crystal & symmetry & method & result \\
\hline
Bi3Te4 & C2/m & r2SCAN+rVV10 & mean interband ε2 from 800 to 2500 nm 12 \\
monoclinic CK$_{3}$O$_{7}$PSr & P2$_{1}$/m, monoclinic & HSE06 & theoretical band gap 5.95 eV \\
tetragonal LuCmV$_{2}$O$_{8}$ & I$\bar{4}$m2, tetragonal & r2SCAN & energy above hull 12 meV/atom; cohesive energy 6.55 eV/atom; density 6.69 g/cm³; net moment 7 μB per formula unit; formation energy with spin-orbit coupling -3.190 eV/atom \\
tetragonal AgMg$_{4}$Rh & P4/mmm, tetragonal & r2SCAN & formation energy -0.29 eV/atom \\
rhombohedral Ca$_{4}$H$_{10}$Pu & R$\bar{3}$m, rhombohedral & r2SCAN & mean Bader basin volume (Ca) 13.6 Å³; mean Bader basin volume (Pu) 23.4 Å³; mean Bader basin volume (H) 11.8 Å³ \\
monoclinic C$_{4}$ScZr$_{3}$ & P2/c, monoclinic & r2SCAN & resistivity times mean free path along worst axis 14.3 ×10⁻¹⁶ Ω m² \\
triclinic AgAl$_{2}$Ga$_{5}$ & P1, triclinic & r2SCAN & interband ε2 (0.5 eV) 191; interband ε2 (0.75 eV) 108; interband ε2 (1 eV) 70; interband ε2 (1.25 eV) 57; interband ε2 (1.5 eV) 48; interband ε2 (2 eV) 34 \\
YSb3O9 & Cmcm & r2SCAN & gap slope with pressure 47.9 meV/GPa; theoretical gap slope with log volume -7.29 eV; theoretical least direct gap slope with log volume -7.29 eV; hydrostatic bulk modulus 152 GPa \\